First-principles data

formula & symmetry & case & theory & remark & result \\
\hline
CrTi3N4 & R-3m & - & r2SCAN meta-GGA & - & density of states within about 0.2 eV of the Fermi energy 0.332 states/eV per atom; near-E_F spin polarization -21.10 %; largest atomic spin magnetic moment 2.499 μB \\
NbMn2O6 & C2/m & - & rVV10 & - & density of states within about 0.2 eV of the Fermi energy 0.570 states/eV per atom; near-E_F spin polarization -66.73 %; Hill-averaged shear modulus G_H 36.96 GPa; VRH Young's modulus 91.57 GPa; largest atomic spin magnetic moment 2.225 μB; Poisson's ratio (Voigt–Reuss–Hill average) 0.239 \\
InBi & P4/nmm & +4.5% biaxial strain in the (100) plane & PBEsol+D3(BJ) & doubtful & density of states within about 0.2 eV of the Fermi energy 0.315 states/eV per atom; average electron speed at the Fermi level 6.251 10⁵ m/s \\
Ir2Ta3Zr3 & Pmm2 & - & r2SCAN+SOC & - & density of states within about 0.2 eV of the Fermi energy 0.722 states/eV per atom \\
Nb3B4 & Immm & - & HSE12s & - & density of states within about 0.2 eV of the Fermi energy 0.257 states/eV per atom \\
CdMoNbC & P-3m1 & - & DFT (PBEsol) & - & density of states within about 0.2 eV of the Fermi energy 0.580 states/eV per atom; Hill-averaged shear modulus G_H 94.78 GPa; VRH Young's modulus 240.2 GPa; C11 321.9 GPa; C12 101.7 GPa; C13 109.9 GPa \\
RhNaF6 & R-3 & +1% biaxial strain in the (0001) plane, other dimensions held & DFT (PBEsol) & - & density of states within about 0.2 eV of the Fermi energy 0.908 states/eV per atom; near-E_F spin polarization -100 %; largest atomic spin magnetic moment 1.191 μB; direction-averaged in-plane stress σ_ip (positive for tension) 0.141 GPa \\
Sc2AsTe & R-3m & - & r2SCAN+SOC & - & density of states within about 0.2 eV of the Fermi energy 0.466 states/eV per atom; average electron speed at the Fermi level 4.658 10⁵ m/s \\